DFT results

- LaFeOsSi2 [I-4m2], (105) surface: r2SCAN surface energy 1.62 J/m2
- LiInSe2 [P-4m2], (113) surface: r2SCAN+rVV10 surface energy 0.59 J/m2
- Mn2Co2Ni2SnGe [P-4m2], (112) surface: r2SCAN surface energy 1.58 J/m2
- CsCdAlTe3(310) surface [C2221]: r2SCAN+rVV10 surface energy 0.24 J/m2
- RbScAl4CSe6(331) surface [F-43m]: r2SCAN+rVV10 (remark: perhaps lowered by a distortion) surface energy 0.99 J/m2
- AuSbTe(100) surface [Pnma]: r2SCAN surface energy 0.07 J/m2
- Ti2VN3(10-11) surface [P63/mmc]: r2SCAN surface energy 2.06 J/m2
- Al23VTe12S24(01-1) surface [P1]: r2SCAN (remark: may be polar) surface energy 0.60 J/m2
- PdPbSn(311) surface [Cmce]: r2SCAN surface energy 0.52 J/m2
- Sr3AgAsO6 [R-3c], (01-12) surface: r2SCAN (remark: may be polar) surface energy 1.07 J/m2
- SrCaO2 [R-3m], (10-14) surface: r2SCAN+rVV10 surface energy 0.81 J/m2
- Tl2WO4 [P-1], (01-1) surface: r2SCAN+rVV10 surface energy 0.32 J/m2